Simulation summary

* C18H6Ca3O12 (R-3), (01-15) surface, ending in O (out of CO3) over CO2 (out of CO3), H and HC3O, from the bulk band edges: r2SCAN+rVV10 E<sub>vac</sub> − E<sub>VBM</sub> 7.39 eV
* La<sub>2</sub>NiPt<sub>0.75</sub>Mn<sub>0.25</sub>O<sub>6</sub> (P2<sub>1</sub>/c), random alloy: r2SCAN+U volume 12.3 Å³ per atom
* rhombohedral Gd<sub>6</sub>IrO<sub>12</sub> (R-3), (0001) surface, terminated by 3 O, with 3 O and 3 Gd beneath: r2SCAN displacement of surface oxygen atoms away from the middle of the slab -0.14 angstrom
* type-I clathrate Si, (110) surface, terminated by a half layer of Si, with Si and 2 Si beneath: r2SCAN vacuum work function 4.87 eV [measured: Si (Fd-3m): work function = 4.7 eV (single crystal, (110) face, clean reconstructed surface)]
* tetragonal Zr<sub>4</sub>NbC<sub>5</sub> (I4/mmm), (101) surface, terminated by a half layer of C, with Zr, C, Zr, C and Nb beneath: r2SCAN surface energy per unit area 3.44 J/m^2
* cubic MgZn<sub>3</sub>Se<sub>4</sub> (P-43m): r2SCAN formation energy -0.99 eV atom⁻¹
* Al2O3 (C2/m), Ca migration by the interstitial mechanism, θ-phase, charge +2: HSE06 migration barrier E<sub>m</sub> in the [0 1 0] direction 0.81 eV
* hexagonal Y<sub>5</sub>Sn<sub>3</sub> (P6<sub>3</sub>/mcm), (10-11) surface, Y-terminated, with Sn beneath: r2SCAN displacement of surface yttrium atoms away from the middle of the slab -0.45 angstrom
* CdSb-type ZnAs, O dopant on an As site, at the allowed chemical potentials that minimize its formation energy: r2SCAN with HSE06 band edges E<sub>f</sub>(q = +1, E<sub>F</sub> = E<sub>VBM</sub>) 2.12 eV, E<sub>f</sub>(q = -1, E<sub>F</sub> = E<sub>VBM</sub>) 2.66 eV
* Ba2TeSe2 (I4/mmm), Te vacancy: DD-RSH-CAM charge-state transition level (2+/0) referenced to the VBM 0.23 eV, charge-state transition level (2+/0) under the CBM 2.03 eV
* orthorhombic NbVO<sub>5</sub> (Pnma), neutral O vacancy, Wyckoff position 4a at (0, 0, 0), O-rich limit: r2SCAN E<sub>f</sub> (unrelaxed) 6.01 eV
* monoclinic Ca₂CoWO₆ (P2₁/c), (001) surface, a half layer of Ca₂O₂ termination above 2 O, from the bulk band edges: HSE06 E<sub>vac</sub> − E<sub>VBM</sub> 4.37 eV
* monoclinic CuF<sub>3</sub> (C2/m): r2SCAN+rVV10 theoretical band gap energy E<sub>g</sub> of the free-standing monolayer 1.78 eV, theoretical minimum spin-conserving direct band gap of the monolayer 2.23 eV
* AlV3O9 (C2/c), (001) surface, ending in half a plane of AlO over O, from the bulk band edges: r2SCAN conduction band minimum below the vacuum level 5.54 eV
* trigonal SrZn<sub>2</sub>Sb<sub>2</sub> (P-3m1), Li dopant on a Zn site, at the allowed chemical potentials that minimize its formation energy: r2SCAN+rVV10 with HSE06 band edges formation energy (E<sub>F</sub> = E<sub>g</sub>/2) -0.26 eV
* monoclinic YSc<sub>2</sub>In<sub>3</sub>Se<sub>6</sub> (C2/m), Se vacancy, most favourable growth environment for this defect, position 4i, (x, y, z) = (0.28, 0, 0.8): r2SCAN+rVV10 with HSE06 band edges (remark: further charges may be stable) E<sub>f</sub>(q = +2, E<sub>F</sub> = E<sub>VBM</sub>) 2.55 eV, E<sub>f</sub>(q = +1, E<sub>F</sub> = E<sub>VBM</sub>) 2.53 eV, E<sub>f</sub>(q = 0, E<sub>F</sub> = E<sub>VBM</sub>) 2.59 eV